Simulation summary

Within DFT-r2SCAN, monoclinic Si₅C₇ (space group Cm) is found to have a min. Si–1NN distance of 1.785 Å and a longest Si bond length in the first coordination shell of 2.769 Å.

monoclinic SnGeSi₂O₈ (space group C2) (+2.4% isotropic strain within the (100) plane) was studied in DFT (LDA) (remark: doubtful: it relaxed to a cell whose proportions differ from the given one's by over 8%), where its harmonic mean of the directional hole effective masses equals 2.990 m0, its ΔE vs. the undeformed cell equals 1.804 meV per atom and its mean in-plane stress σ∥ (positive = tensile) equals 0.974 GPa.

rhombohedral Bi₂Te₂Se (space group R3̄m) (-3% isotropic strain within the (0001) plane) was studied in DFT (LDA), where its calculated electronic band gap equals 0.26 eV. Experiment gives Bi2Te2Se (R-3m) a band gap of 0.3 eV (n-type).

D019 V3Sn (space group P63/mmc) was studied in DFT-r2SCAN, where its density of states within about 0.2 eV of the Fermi energy equals 1.161 states/eV per atom.

GdGa2AlO6 (space group R3) was studied in MACE-MPA-0 (machine-learned potential), where its ΔHf equals -2.63 eV atom⁻¹.

Within HSE06@PBE, tetragonal Pb₂SiN₄ (space group I4̄2d) is found to have a calculated electronic band gap of 0.52 eV.

Within EAM (force field), tetragonal Ta₂Co (space group I4/mcm) (-1% isotropic strain within the (001) plane) is found to have a ΔE vs. the undeformed cell of 2.402 meV per atom and a mean in-plane stress σ∥ (positive = tensile) of -2.450 GPa.

Within DFT-PBEsol, antifluorite Rb2O (space group Fm-3m) is found to have an electron effective mass m* of 0.34 m0.

CsNaH2O2 (space group Pm) was studied in DFT-PBEsol, where its density equals 2.924 g/cm3, its mean nearest-neighbor separation equals 1.503 Å, its a equals 4.601 Å, its b equals 4.116 Å, its c-axis length equals 5.995 Å and its lattice angle β of the conventional cell equals 108.2 deg.

Within mBJ, tetragonal YIn₄N₅ (space group I4/m) is found to have an electron effective mass m* of 0.17 m0.

Within PBE0@PBE, orthorhombic CaCdS₂O₈ (space group Amm2) is found to have a calculated electronic band gap of 6.33 eV.

rhombohedral ordered Si₂.₅Ge₀.₅C₂ (space group R3m) (at a pressure of 5 GPa) was studied in GFN1-xTB (tight binding), where its density of states within about 0.2 eV of the Fermi energy equals 0.166 states/eV per atom.

Al4TeSe2S (space group P3m1) was studied in DFT (LDA), where its electron effective mass m* equals 0.45 m0.

triclinic MnIrB₂P₂ (space group P1) was studied in PET-OMat-S (machine-learned potential) (remark: doubtful: this method may have relaxed the cell to another structure than the given one), where its modulus of rigidity (Hill average) equals 72.65 GPa, its isotropic Young's modulus in the Voigt–Reuss–Hill (VRH) scheme equals 194.8 GPa, its VRH Poisson's ratio equals 0.340, its vL (polycrystal) equals 6.099 km/s, its shear sound speed (polycrystalline) equals 3.001 km/s and its ΘD (elastic) equals 446.4 K.

Within SCAN, Ba2FeNbO6 (space group P4/mmm) (remark: not the ground state) is found to have a total magnetic moment per atom of 0.47 μ_B/atom.

In2MnTiTe4 (space group I-42m) was studied in revPBE, where its maximum spin magnetic moment on a single atom equals 3.957 μ_B.

Sr2HfRuO6 (space group C2/m) was studied in vdW-DF2, where its total magnetic moment per atom equals 0.20 μ_B/atom.

Within DFT-PBE, orthorhombic TlAlPAs (space group Pmm2) (remark: without LO-TO splitting) is found to have a highest optical phonon frequency at Γ of 390 cm-1.

Within GW (G0W0 from PBE), rhombohedral magnesium metastannate (space group R3c) (-3% axial strain in the [0001] direction) is found to have a calculated minimum direct energy gap of 4.223 eV.

Within mBJ, orthorhombic CaZn₃O₄ (space group Amm2) is found to have a harmonic mean of the directional hole effective masses of 1.278 m0.

monoclinic Ti₆CN₅ (space group C2/m) (+1.5% isotropic strain within the (100) plane) was studied in LAK, where its density of states within about 0.4 eV of the Fermi energy equals 0.356 states/eV per atom.

Within DFT-PBE, hexagonal Na₂AgSn (space group P6₃/mmc) (+0.75% axial strain in the [0001] direction) is found to have a ⟨ε⊥⟩ of -0.088 %.

Within r2SCAN+rVV10, trigonal TaSi₃C₂Ge₂ (space group P3m1) (remark: doubtful: it includes the strain energy of another functional's geometry) is found to have a ΔHf of 0.15 eV atom⁻¹.

orthorhombic ordered In₀.₅Ga₀.₅P (space group Pmn2₁) (+1% axial strain in the [100] direction) was studied in DFT-PBEsol, where its calculated minimum direct energy gap equals 1.001 eV. In experiments on unstrained In0.5Ga0.5P (alloy, F-43m), the band gap is 1.98 eV.